## bare ruthenium(0001), (cyclopentadienyl)tris(dimethylamido)hafnium adsorbed on a full inhibitor layer of ethanethiol (bound by EtSH → C2H5S* + ½ H2; 6.3 per nm²), 1.57 nm² cell
rev-vdW-DF2//r2SCAN+rVV10 results
remark: not checked against measurements
adsorption energy for molecular (undissociated) adsorption, negative if favourable: -0.54 eV